With transition-state theory on RPBE with r2SCAN+rVV10's prefactor, we obtain for a single Mo atom adsorbed on Cu(111) at a biaxial strain of −3% (remark: not checked against measurements; only a scale, as the barrier is under 3 kT) a single-path hopping rate in the most favourable direction at 25 °C of 6.7e+11 s⁻¹, a single-path hopping rate in the most favourable direction at 100 °C of 7.2e+11 s⁻¹, a single-path hopping rate in the most favourable direction at 250 °C of 7.9e+11 s⁻¹ and a single-path hopping rate in the most favourable direction at 400 °C of 8.3e+11 s⁻¹.